Calculated properties

Calculations on RuO₄ (#15) with HSE06+D3(BJ) yield a computed bandgap energy of 3.50 eV.